First-principles data

* h-boron nitride [P63/mmc, No. 194], O at the N position paired with a B-site vacancy, at the measured lattice, charge -1, spin 1/2, about C2v symmetry, nucleus: B with 3 N at 1.44 to 1.46 Å, 3.8 Å from the atom with the most spin, mean of 2 alike: r2SCAN on HSE06 geometries (remark: in a test radical the isotropic part was over 25% off the all-electron value) a_iso(¹¹B) 5.85 MHz, ¹¹B anisotropic hyperfine constant b (A∥ = a + 2b) 0.78 MHz